Simulation summary

C13H10CrO5 in P-1 by r2SCAN+rVV10 → mean Bader basin volume V_Bader of Cr 9.0 Å3, mean Bader basin volume V_Bader of H 5.9 Å3, mean Bader basin volume V_Bader of C 9.7 Å3, mean Bader basin volume V_Bader of O 18.4 Å3
rhombohedral YSc2Zn9 in R-3m by r²SCAN → color coordinate L* 75, CIELAB a* 3, CIELAB b* 3, metric chroma C*_ab 4
tetragonal NiCoFeF6 in P4_2nm by r2SCAN+U → elastic stiffness constant C11 134 GPa, elastic stiffness constant C12 110 GPa, elastic stiffness constant C13 95.0 GPa, elastic stiffness constant C33 202 GPa, elastic stiffness constant C44 37.3 GPa, elastic stiffness constant C66 92.9 GPa
TlGdSiSe4 in P21 by r2SCAN+rVV10 → mean Bader effective charge Q_B of Tl 0.64 e, mean Bader effective charge Q_B of Gd 1.88 e, mean Bader effective charge Q_B of Si 2.24 e, mean Bader effective charge Q_B of Se -1.19 e
C16H20CaO12P2 in P-1 by r2SCAN+rVV10 → elastic stiffness constant C11 33.1 GPa, elastic stiffness constant C12 15.7 GPa, elastic stiffness constant C13 23.7 GPa, elastic stiffness constant C22 42.0 GPa, elastic stiffness constant C23 14.9 GPa, elastic stiffness constant C33 40.2 GPa
Ta2Co2Pd in P4/mbm by r²SCAN → tantalum electric field gradient (V_zz) 14.4 ×10²¹ V/m², Ta quadrupolar asymmetry parameter η_Q 0.44, Ta quadrupolar coupling constant C_Q (absolute value) 1102 MHz, frequency of the uppermost Ta NQR line 231 MHz, cobalt electric field gradient (V_zz) 8.01 ×10²¹ V/m², Co quadrupolar asymmetry parameter η_Q 0.05
orthorhombic SrMgPdZn2 in Imm2 by r²SCAN → incompressibility 54 GPa
monoclinic PS2 in P2_1 by r2SCAN + SOC → spin splitting ΔE_VB 5 meV, conduction-electron spin splitting 0.00 meV
trigonal Tl3Mn2VF9 in P-3m1 by HSE → maximum absolute site-projected moment within Mn spheres 4.27 Bohr magnetons, maximum absolute site-projected moment within V spheres 2.29 Bohr magnetons
tetragonal MgCo4Si6 in I-42m by r²SCAN → magnesium electric field gradient (V_zz) 2.08 ×10²¹ V/m², Mg quadrupolar asymmetry parameter η_Q 0.00, Mg quadrupolar coupling constant C_Q (absolute value) 10.0 MHz, frequency of the uppermost Mg NQR line 3.00 MHz, cobalt electric field gradient (V_zz) -3.06 ×10²¹ V/m², Co quadrupolar asymmetry parameter η_Q 0.45
Zr2O(AsO4)2 in Cmce by r²SCAN → elastic stiffness constant C11 230 GPa, elastic stiffness constant C12 56.0 GPa, elastic stiffness constant C13 62.4 GPa, elastic stiffness constant C22 264 GPa, elastic stiffness constant C23 141 GPa, elastic stiffness constant C33 259 GPa
tetragonal PdPt6Al in P4/mmm by r²SCAN → σ_abs/V for a small spherical nanoparticle in water at λ = 400–700 nm 15 μm²/μm³, σ_abs/V for a small spherical nanoparticle in water at λ = 700–1350 nm 3.0 μm²/μm³